Calculated properties

crystal	space group	theory	result
Ba$_4$GaI$_3$	C2/m	HSE06 with spin-orbit coupling	E$_g$ (HSE06+SOC) 0.00 eV; E$_{inv}$ (HSE06, negative for inverted bands) 0.18 eV; topological bandgap E$_g$,topo (HSE06) 0.00 eV
SiSe	Cmc21	HSE06 with spin-orbit coupling	E$_g$ (HSE06+SOC) 1.26 eV
K$_8$Bi$_2$Te	Immm	HSE06 with spin-orbit coupling	E$_g$ (HSE06+SOC) 0.26 eV; E$_{inv}$ (HSE06, negative for inverted bands) 0.33 eV
HgSb$_2$	I4$_1$22	HSE06 with spin-orbit coupling	E$_g$ (HSE06+SOC) 0.00 eV; E$_{inv}$ (HSE06, negative for inverted bands) -0.30 eV
TiSe$_5$	Cmcm	HSE06 with spin-orbit coupling	E$_g$ (HSE06+SOC) 0.02 eV; topological bandgap E$_g$,topo (HSE06) 0.00 eV
Ge$_2$Se$_3$	P2$_1$/c	HSE06 with spin-orbit coupling	E$_g$ (HSE06+SOC) 1.40 eV; E$_{inv}$ (HSE06, negative for inverted bands) 1.75 eV; topological bandgap E$_g$,topo (HSE06) 0.00 eV
AgIn$_3$As$_2$Se$_2$	P$\bar{4}$m2	HSE06 with spin-orbit coupling	E$_g$ (HSE06+SOC) 0.40 eV; E$_{inv}$ (HSE06, negative for inverted bands) 0.49 eV
Ca$_3$SnSe$_4$	R$\bar{3}$m	HSE06 with spin-orbit coupling	E$_g$ (HSE06+SOC) 2.00 eV; E$_{inv}$ (HSE06, negative for inverted bands) 2.00 eV; topological bandgap E$_g$,topo (HSE06) 0.00 eV
SnGeSe$_2$	R3m	HSE06 with spin-orbit coupling	E$_g$ (HSE06+SOC) 0.08 eV
CuHg2AlSe4	I-42m	HSE06 with spin-orbit coupling	E$_g$ (HSE06+SOC) 0.78 eV; E$_{inv}$ (HSE06, negative for inverted bands) 0.87 eV; topological bandgap E$_g$,topo (HSE06) 0.00 eV
RbCd$_4$As$_3$	R$\bar{3}$m	HSE06 with spin-orbit coupling	E$_g$ (HSE06+SOC) 0.00 eV; E$_{inv}$ (HSE06, negative for inverted bands) -0.04 eV
BiCuTe$_2$	Pnma	HSE06 with spin-orbit coupling	E$_g$ (HSE06+SOC) 0.40 eV; E$_{inv}$ (HSE06, negative for inverted bands) 0.76 eV
Cd$_2$SiTe$_4$	I$\bar{4}$	HSE06 with spin-orbit coupling	E$_g$ (HSE06+SOC) 1.45 eV; E$_{inv}$ (HSE06, negative for inverted bands) 1.58 eV; topological bandgap E$_g$,topo (HSE06) 0.00 eV
TaBO4	I41/amd	HSE06 with spin-orbit coupling	E$_g$ (HSE06+SOC) 5.25 eV; topological bandgap E$_g$,topo (HSE06) 0.00 eV
Ga4GeSb2Se	I-42m	HSE06 with spin-orbit coupling	E$_g$ (HSE06+SOC) 0.52 eV; E$_{inv}$ (HSE06, negative for inverted bands) 0.59 eV
Sb4Te2S	R-3m	HSE06 with spin-orbit coupling	E$_g$ (HSE06+SOC) 0.18 eV; E$_{inv}$ (HSE06, negative for inverted bands) -0.90 eV
aluminum monosulfide	R3m	HSE06 with spin-orbit coupling	E$_g$ (HSE06+SOC) 2.15 eV